DFT results

Compound & Space group & Case & Theory & Remark & Result \\
\hline
In-Ga-Zn oxide (amorphous, 2:1:3 metal atomic ratio) & - & O atom (bonded to 1 In and 3 Zn; 3.19 Å from the defect) at interstitial H (charge +1; as a hydroxyl; nearest metals Zn at 2.2 Å, Zn at 2.4 Å, Zn at 2.4 Å, Zn at 2.5 Å and Zn at 3.2 Å) & HSE06 on r2SCAN geometries & such values missed their lab check; a learned potential made the glass; includes a lasting rearrangement of the glass & ¹⁷O quadrupolar coupling constant C_Q -2.04 MHz \\
beta-Ga2O3 & C2/m & Li on Ga's site next to Ti on Ga's site, in its lowest form at each charge & HSE06 & its two charges lie on unlike sites or axes; not checked against measurements & trap level E_t − E_v (0/-1) 1.18 eV; linear pressure coefficient of ε(0/-1) − E_VBM 6 meV/GPa; d(E_C − E_T)/dp, 0/-1 level 41 meV/GPa \\
clean iridium (111) surface & - & ordered monolayer of the phosphonic acid C6H7O3P (R-PO(OH)2 → RPO3H* + ½ H2, R = phenyl), 2-molecule cell, 3.93 molecules/nm² & optB88-vdW on rev-vdW-DF2 geometries & not checked against measurements; a thicker slab probably binds a little more strongly & average reaction energy per adsorbate (uncoated surface and gas as reference, negative = favourable) -1.89 eV \\
(0001)-oriented β-Si3N4 with 6.0 NH2 and 6.0 NH surface species per nm² & - & band of the torsion of NH2 bonded to Mo (one mode per cell) at the reacting site after the step N-MoCl4* + NH3 → N-MoCl3(NH2)* + HCl (earlier: MoCl5 binds at N-H and loses Cl as HCl; one surface proton had also moved), in-plane cell area of 1.5 nm² & r2SCAN+rVV10 & not checked against measurements; the product may have lower forms; less sure, as it couples to atoms that were held & infrared intensity per cell for polarization perpendicular to the surface 1.2 km/mol \\